Cu-site Mo impurity at the 60° dislocation (b = 1/2⟨110⟩) in Cu [Fm3̄m, no. 225] (1/2⟨110⟩(111) slip system, dislocation line along ⟨110⟩, one defect every 7.6 Å along the dislocation) was studied in r2SCAN on PBEsol geometries (remark: this method missed its lab check), where its segregation energy to the dislocation, sign chosen so that positive means attraction equals 0.18 eV.
*RuCl₄ + *AlCl₂ → *AlCl₃ + *RuCl₃ on Al-terminated RuAl(100) was studied in harmonic transition-state theory on rev-vdW-DF2 (remark: this method missed its lab check on barriers; the saddle is only one stage's, and another may be higher; DFT didn't follow the whole path), where its log10 of the forward reaction rate per site in s⁻¹ at unit coverages and 200 °C equals 9.1, its log10 of the forward reaction rate per site in s⁻¹ at unit coverages and 300 °C equals 9.6 and its log10 of the forward reaction rate per site in s⁻¹ at unit coverages and 400 °C equals 9.9.
gaseous IrH(SiH3)Cl(CO)2 was studied in ωB97X-D3(BJ), where its electric dipole moment equals 2.86 D.
Within DFT (r2SCAN), an O atom (bonded to 1 In and 2 Zn; to 2 In and 2 Zn without the defect; 3.31 Å from the defect) at an O vacancy (charge +2; the missing O was bonded to 3 In; nearest metals In at 2.2 Å, In at 2.5 Å, Ga at 2.7 Å, Zn at 2.7 Å and Zn at 2.8 Å) in amorphous oxide with a metal composition of In:Ga:Zn = 2:1:1 (remark: not checked against measurements; a learned potential made the glass; includes a lasting rearrangement of the glass; without the cell's charged background, about 0.2 eV higher per unit of positive charge; with the core hole its sign may differ) is found to have an initial-state O 1s core-level binding energy shift relative to the O average in the defect-free film of -0.31 eV and an initial-state contribution to the O 1s binding energy shift, referenced to the same atom with no defect present of -0.40 eV.